1. Zr₂InZn (space group P4/mmm, No. 123): SG4 (remark: without LO-TO splitting) highest zone-center phonon 203 cm-1
2. CdB2GeO6 (space group R-3): GAM electron effective mass 0.49 m_e
3. Sc₂CoPd (space group P4/mmm, No. 123): r2SCAN+SOC magnetic moment 0.2 μB/atom
4. TiIrPt₂ (space group P4/mmm, No. 123): PET-OMat-S (machine-learned potential) formation energy -0.8 eV/atom
5. SnBiO₂Br (space group I4mm, No. 107): rev-vdW-DF2 formation energy -1.4 eV/atom
6. MgSnSe₂ (space group P-3m1, No. 164): N12-SX volume 24 Å³/atom
7. SrAl2O4 (space group P21/m): r²SCAN mean electronic relative permittivity 3.115, long-wavelength refractive index (mean over directions) 1.765 [experiment: SrAl2O4 (P21): refractive index 1.663 (at 589 nm, greatest principal value)]
8. Nb₂O₅ (space group C2/m, No. 12): SOGGA11 (remark: doubtful: it relaxed to a cell whose proportions differ from the given one's by over 8%) calculated smallest direct gap 2.956 eV [experiment: Nb2O5 (orthorhombic, Pbam): band gap 3.5 eV]
9. GaAlNP (space group Pmc2₁, No. 26): PBEsol elastic Debye temperature 550.9 K
10. NbNi (space group P4/nmm, No. 129): r2SCAN+rVV10 density of states within about 0.4 eV of the Fermi level 0.660 states/eV per atom
11. CdIn₂SnO₆ (space group R3, No. 146), ε_[1-100] = -1.5%, uniaxial: PBEsol (remark: doubtful) mean electronic relative permittivity 5.103, long-wavelength refractive index (mean over directions) 2.259
12. Cs₂NaTa₃O₉ (space group P-3m1, No. 164): r²SCAN volume 13 Å³/atom
13. rock-salt BaSe (space group Fm-3m, No. 225): GW (G0W0@LDA) calculated smallest direct gap 3.057 eV [experiment: smallest direct gap 3.66 eV (NaCl type, single crystal, 2 K, direct gap at X point)]
14. NbTa₂C₂ (space group R-3m, No. 166), with the lattice vectors of NbV₂C₂: r²SCAN density of states within about 0.2 eV of the Fermi level 0.260 states/eV per atom
15. Cu₂TeF₆ (space group R-3, No. 148): PET-MAD-S 1.6+D3(BJ) (machine-learned potential) lowest optical phonon at the zone centre (negative if imaginary) -75.37 cm⁻¹
16. Mg₂CdZnSe₄ (space group I-42m, No. 121), with the lattice vectors of Mg₂CdZnS₄: HSE06 calculated band gap 3.2 eV
17. NaCaAsO₄ (space group I-4, No. 82): SevenNet-0 (machine-learned potential) elastic constant C44 13.77 GPa, Poisson's ratio (Hill average) 0.344, longitudinal speed of sound in a polycrystal 4.555 km/s, transverse speed of sound in a polycrystal 2.223 km/s, elastic Debye temperature 281.7 K
18. Ge₃Si₂ (space group I4₁/amd, No. 141): HSE06 formation energy 0.0 eV/atom
19. HfZrTiTe6 (space group P3m1): optPBE-vdW volume 31 Å³/atom
20. Sn₂S₅ (space group C2/m, No. 12): PBEsol (remark: without LO-TO splitting) highest zone-center phonon 409 cm-1
21. Ga2SiS (space group I-42d), +1% uniaxial strain along [100]: LDA calculated smallest direct gap 1.393 eV
22. K₂ScInO₄ (space group P2/m, No. 10): r2SCAN+D3(BJ) formation energy -2.5 eV/atom
23. InGaN₂ (space group R-3m, No. 166), +0.8% (10-10) biaxial strain: PET-OMAD-S (machine-learned potential) energy relative to the unstrained cell 1.430 meV/atom, mean in-plane stress, positive in tension 2.598 GPa
24. K2CdO2 (space group I4/mmm): PBEsol electron effective mass 0.70 m_e
25. K2Li2SnSe4 (space group C2/m): HSE06 calculated smallest direct gap 1.160 eV
26. MgCuAl (space group Cmcm, No. 63): r2SCAN+D3(BJ) density of states within about 0.2 eV of the Fermi level 0.264 states/eV per atom
27. SnBiTe₃ (space group R-3, No. 148): PBEsol+D3(BJ) formation energy -0.1 eV/atom
28. 1T-TaSe2 (space group P-3m1), +2% uniaxial strain along [1-100], other dimensions held: rVV10 density of states within about 0.2 eV of the Fermi level 0.592 states/eV per atom, mean Fermi velocity 4.659 10⁵ m/s, energy relative to the unstrained cell 3.628 meV/atom, uniaxial stress, positive in tension 2.359 GPa
29. Ti₂Fe (space group Cmcm, No. 63): LDA density of states within about 0.2 eV of the Fermi level 0.776 states/eV per atom
30. In3AlAsSb3 (space group Amm2): PET-MAD-S 1.6 (machine-learned potential) (remark: without LO-TO splitting) highest zone-center phonon 309 cm-1
31. Au₂Ga (space group P6₃/mmc, No. 194): r²SCAN calculated band gap 0.0 eV
32. Mg₄Au₄GaSn₃ (space group P-43m, No. 215), with the lattice vectors of Mg₄Au₄Al₃Ga: rev-vdW-DF2 density of states within about 0.4 eV of the Fermi level 0.316 states/eV per atom